{"formula": "Cl loss from MoO₂Cl₂* to give MoO₂Cl* and Cl* on the Si-terminated (112) facet of tetragonal-phase MoSi₂ already carrying 12.1 O adatoms per nm²", "case": "periodic surface cell of 1.24 square nanometres", "xc": "harmonic transition-state theory on rev-vdW-DF2", "remark": "this method missed its lab check on clean surfaces' barriers; the surface itself rearranges; an adsorbed state may be short-lived; it may split as it lands; the layer has a lower arrangement that the search missed; the saddle has no imaginary mode on a rigid slab; the layer rearranges into a higher form than its reference, and a lower one may exist; may include a further rebuilding of the surface; DFT didn't follow the whole path", "log10 of the forward rate constant in s⁻¹ (200 °C)": -16.0, "log10 of the forward rate constant in s⁻¹ (300 °C)": -11.3, "log10 of the forward rate constant in s⁻¹ (400 °C)": -8.0}
{"formula": "cristobalite-like GeSe2", "sg": "I-42d", "case": "Mo on Ge's site", "xc": "DD-RSH-CAM", "zero phonon line (hole capture at charge -1) [eV]": 1.91, "relaxation energy (hole capture at charge -1) [eV]": 0.50, "mean phonon energy (hole capture at charge -1) [meV]": 20, "lower bound on the Huang Rhys factor (hole capture at charge -1)": 25.0, "classical barrier to nonradiative capture (hole capture at charge -1) [eV]": 1.01, "emission peak if radiative (hole capture at charge -1) [eV]": 1.41}
{"formula": "SiH₂F₂ adsorbate on Mo(321)", "xc": "r²SCAN+rVV10//rev-vdW-DF2", "remark": "the same calculation in rev-vdW-DF2 missed its lab check; some starts fell apart, so it may be short-lived", "adsorption energy (negative if bound) [eV]": -2.33, "formation energy (against HF(g), SiH4(g) and H2(g)) [eV]": -4.94}
{"formula": "GeH4 adsorbed on dried amorphous SiO2, with strained, exposed Si and 1.4 free OH per nm²", "case": "coverage 0.69 per nm², intact", "xc": "HSE06-D3//r²SCAN+rVV10", "remark": "the same calculation in r2SCAN+rVV10 missed its lab check; one small patch, and a learned potential made the glass; the surface is metastable, as it has a lower form", "adsorption energy (negative if bound) [eV]": -0.41}
{"formula": "electron-impact dissociative attachment of ZrCl₃(OAc) gas forming ZrCl₂(OAc) and Cl⁻", "xc": "B2GP-PLYP-D3(BJ)//ωB97X-D3(BJ)", "remark": "not checked against measurements", "thermochemical threshold energy at 0 K [eV]": 1.27}
{"formula": "bare Ir(111)", "case": "C atom (bonded to 3 H and N; one of 2 alike) of intact adsorbed HNMe2, coverage 0.98 per nm²", "xc": "PBEsol ΔSCF on r²SCAN+rVV10 geometries", "remark": "its lab check passed, but had no case like this", "core-level C 1s binding energy (from the Fermi level, calibrated to one measured line) [eV]": 285.29}
{"formula": "amorphous In-Ga-Zn oxide (In:Ga:Zn = 1:3:2)", "case": "metal atom (of those within 4 Å) whose 1s level changes most at interstitial H (charge +1)", "xc": "HSE06 ΔSCF on r²SCAN geometries", "remark": "not checked against measurements; a learned potential made the glass; without the cell's charged background, about 0.2 eV higher per unit of positive charge", "core-level Ga 2p binding-energy shift (relative to its element's mean in the defect-free film, mean over 8 sites where that is Ga) [eV]": 0.39, "core-level Ga 2p binding-energy shift (relative to its element's mean in the defect-free film, lowest of 8 sites where that is Ga) [eV]": -0.02, "core-level Ga 2p binding-energy shift (relative to its element's mean in the defect-free film, highest of 8 sites where that is Ga) [eV]": 0.77, "core-level Zn 2p binding-energy shift (relative to its element's mean in the defect-free film, mean over 10 sites where that is Zn) [eV]": 0.44, "core-level Zn 2p binding-energy shift (relative to its element's mean in the defect-free film, lowest of 10 sites where that is Zn) [eV]": -0.04, "core-level Zn 2p binding-energy shift (relative to its element's mean in the defect-free film, highest of 10 sites where that is Zn) [eV]": 0.93}
{"formula": "amorphous Al₂O₃ with 7.2×10¹⁴ OH/cm²", "case": "reaction O-[C3H9Si]* + MoF6 → O-MoF5* + [C3H9Si]F at a full inhibitor layer of (dimethylamino)trimethylsilane (bound by SiMe3(NMe2) + H* → SiC3H9* + C2H7N; 2.7 per nm²), less one molecule per cell,, A = 1.11 nm², P = 10 Pa", "xc": "transition-state theory on r²SCAN+rVV10", "remark": "not checked against measurements; an unconfirmed saddle; one patch of a glass that a learned potential made; the slab has a lower form; with estimated vibrations", "log10 of the net rate per site in s⁻¹, ignoring competing reactions (250 °C)": -1.5, "log10 of the net rate per site in s⁻¹, ignoring competing reactions (400 °C)": -1.4, "log10 of the net rate per site in s⁻¹, ignoring competing reactions (550 °C)": -1.2}
{"formula": "initially bare bixbyite In2O3(111), after replacing 1.7 O per nm² by 2 F each", "case": "reaction O(surface) + F2(g) → 2 F(surface) + 1/2 O2(g), 1.78 nm² cell", "xc": "RPBE//r²SCAN+rVV10", "remark": "not checked against measurements", "mean reaction energy (from zero up to this coverage) [eV]": -4.73}
{"formula": "hydroxylated monoclinic ZrO₂(1̄11) with 4.5 bridging OH/nm²", "case": "reaction O-Hf(C5H5)(NMe2)2* + H2O → O-Hf(C5H5)(NMe2)(OH)* + HNMe2 (co-reactant's ligand exchange; following O-H* + HfCp(NMe2)3 → O-Hf(C5H5)(NMe2)2* + HNMe2; the grafted Hf is bonded to two O of the surface), 1.33 nm² simulation cell", "xc": "transition-state theory on rev-vdW-DF2//r²SCAN+rVV10", "remark": "r2SCAN+rVV10 missed its lab check on barriers; a higher saddle may lie on the way; the barrier may be largely the molecule's release from another site", "log10 of the rate constant of crossing the barrier in s⁻¹ (from the adsorbed state, 400 °C)": 6.9}
{"formula": "α-gallia", "case": "P_Ga center, atoms exchanged with reservoirs of the pure elements", "xc": "rev-vdW-DF2 with HSE06 band edges", "remark": "not checked against measurements", "formation energy with Fermi level in mid gap [eV]": -0.39, "most stable charge with Fermi level in mid gap [e]": 2}
{"formula": "electron-impact cracking of SiHF₂I gas to SiHFI⁺ + F + 2e⁻", "xc": "PBE0-D3(BJ)//ωB97X-D3(BJ)", "remark": "not checked against measurements", "thermochemical threshold energy at 0 K [eV]": 14.22}